Calculated properties

Task: estimate the PBEsol ΔSCF on r2SCAN geometries result for C on O's site next to S on O's site in beta-Ga2O3 in C2/m (charge 0, on the O site with 3 Ga at 1.84 to 1.94 Å, atom: Ga with 5 O at 1.95 to 2.26 Å and 1 C at 1.98 Å, 2.0 Å from the defect) (remark: such values missed their lab check, which had only other elements).
Answer: gallium 2p core-electron binding energy minus its value at the same site in the defect-free lattice -0.34 eV and Ga 2p core-level binding energy shift relative to the average over Ga sites in the perfect crystal -0.40 eV

Q: What does HSE06 ΔSCF on r2SCAN geometries give for a Ga atom (with a share of the trapped electrons; neighbours O at 1.85, 1.86 and 1.89 Å; nearest metal In at 2.53 Å; 3.61 Å from the defect) at interstitial H (charge -1; as a hydroxyl; nearest metals Ga at 2.5 Å, Ga at 2.7 Å, In at 2.7 Å, In at 2.7 Å and Zn at 2.8 Å) in amorphous multicomponent oxide with In, Ga and Zn cations in a mole ratio of 1:4:1 (remark: not checked against measurements; a learned potential made the glass; metals trap two of the electrons, and in HSE06 such forms are almost never as stable as charge +1; includes a lasting rearrangement of the glass; without the cell's charged background, about 0.2 eV higher per unit of positive charge)?
A: The Ga 2p XPS binding energy shift vs. the mean over Ga atoms in the defect-free film is -0.31 eV.

Q: What does r2SCAN ΔSCF give for a Ga atom (with a share of the trapped electrons; neighbours O at 1.88, 1.90 and 1.95 Å; nearest metal In at 2.63 Å; 1.7 Å from the defect) at an O vacancy (charge 0; the missing O was bonded to 1 In, 2 Ga and 1 Zn; nearest metals In at 1.6 Å, Ga at 1.7 Å, Ga at 2.3 Å, Zn at 2.8 Å and Ga at 3.4 Å) in amorphous In-Ga-Zn oxide (In:Ga:Zn = 2:3:1) (remark: not checked against measurements; a learned potential made the glass)?
A: The Ga 2p XPS binding energy shift vs. the mean over Ga atoms in the defect-free film is -0.64 eV.

Task: estimate the r2SCAN ΔSCF result for a Ga atom (with a share of the trapped electrons; neighbours O at 1.90, 1.96 and 1.99 Å; nearest metal Zn at 2.60 Å; 1.54 Å from the defect) at an O vacancy (charge 0; the missing O was bonded to 1 Ga and 2 Zn; nearest metals Ga at 1.5 Å, Zn at 1.6 Å, Zn at 2.5 Å, Ga at 3.2 Å and Ga at 3.5 Å) in amorphous gallium-zinc oxide (5:1 Ga:Zn) (remark: not checked against measurements; a learned potential made the glass).
Answer: Ga 2p XPS binding energy shift vs. the mean over Ga atoms in the defect-free film -0.63 eV

Q: What does LAK ΔSCF on r2SCAN geometries give for a Ga atom (with a share of the trapped electrons; neighbours O at 1.86, 1.97 and 2.11 Å; nearest metal Zn at 2.59 Å; 1.55 Å from the defect) at an O vacancy (charge 0; the missing O was bonded to 2 Ga and 1 Zn; nearest metals Ga at 1.6 Å, Zn at 1.7 Å, Ga at 2.8 Å, Zn at 3.0 Å and Ga at 3.2 Å) in amorphous gallium-zinc oxide (1:1 Ga:Zn) (remark: not checked against measurements; a learned potential made the glass)?
A: The Ga 2p XPS binding energy shift vs. the mean over Ga atoms in the defect-free film is -0.36 eV.

Q: What does r2SCAN ΔSCF on HSE06 geometries give for a Ga atom (bonded to 1 F at 1.77 Å and 3 N at 1.93 to 1.96 Å; bonded to the added F; 0.8 Å into the GaN from the interface at the Ga face (0001) of GaN) at an O vacancy with added 2 F (charge 0; 0.9 Å into the amorphous SiO2 from the interface at the Ga face (0001) of GaN) in a stack of SiO2/GaN structure with polar interfaces (remark: atoms' shifts narrowly missed their lab check; one small model of the interface)?
A: The Ga 2p binding energy shift with respect to the same atom without the defect is -0.71 eV.

Task: estimate the HSE06 ΔSCF on r2SCAN geometries result for a Ga atom (neighbours O at 1.87, 1.88, 2.12 and 2.16 Å; H at 1.59 Å; nearest metal Zn at 3.00 Å; 1.59 Å from the defect) at an O vacancy holding one H (charge +1; as H on metal; the missing O was bonded to 1 In and 2 Ga; nearest metals Ga at 1.8 Å, In at 2.3 Å, Zn at 2.8 Å, Zn at 2.8 Å and Zn at 3.1 Å) in amorphous multicomponent oxide with In, Ga and Zn cations in a mole ratio of 1:2:1 (remark: not checked against measurements; a learned potential made the glass; without the cell's charged background, about 0.2 eV higher per unit of positive charge).
Answer: Ga 2p XPS binding energy shift vs. the mean over Ga atoms in the defect-free film -0.05 eV